Calculated properties

## KCs2Cl3 (P-3m1)
r2SCAN+rVV10 results
distance between the nearest potassium and chlorine atoms: 3.18 Å
distance between the nearest cesium and chlorine atoms: 3.43 Å

## Rb3Tm2SbTe6 (C2/m)
r2SCAN+rVV10 results
distance between the nearest thulium and tellurium atoms: 3.06 Å
distance between the nearest antimony and tellurium atoms: 3.08 Å
distance between the nearest rubidium and tellurium atoms: 3.60 Å